Computed values

At the optB88-vdW level, MoTaTe4 (P-6m2) shows a cell volume per atom of 28.1 Å^3/atom. At the SevenNet-0 (machine-learned potential) level, Mg₄SnSiO₈ (P2/m, no. 10) (12 GPa) shows a cell volume per atom of 9.5 Å^3/atom.